Computed values

Formula; Case; Functional; Remark; Result
gas-phase reaction Al(C2H5)2(MeCp) → Al(C2H5)(MeCp) + C2H5; -; a collision-limit estimate on CCSD(T)//PBE0-D3(BJ) with Lindemann falloff; not checked against measurements; log10 of an upper bound on the rate constant in s⁻¹ at 300 °C, in 100 Pa of N2 -6.9
gaseous Ta(CH2Ph)Cl4; name: (benzyl)tetrachlorotantalum; ωB97M-V without VV10//ωB97X-D3(BJ); -; μ_tot 3.41 D